vdW-DF-cx predicts that a (101) slab of La2SbO2 (space group No. 139) (d_slab = 7.7 Å) (remark: doubtful: the cells may differ in a second way, such as a distortion that only some of them made, so their differences needn't come from the stated change) has a density of states within about 0.2 eV of the Fermi level of 0.272 states/eV per atom. AM05 gives Sc3Se (space group No. 63) a volume of 21 Å³/atom. PBEsol predicts that N substituting for O in CdGeTeO6 (space group P312) (1 in 18) has a substitution energy of 4.5 eV. HSE06 predicts that Hf3Rh2Co (space group P4/mmm) (remark: doubtful: it includes the strain energy of another functional's geometry) has an energy of formation of -0.7 eV/atom.